{"compound": "RbTlH2S2", "space_group": "Pm", "method": "r2SCAN meta-GGA", "electronic contribution to the dielectric constant from r2SCAN": 3.85}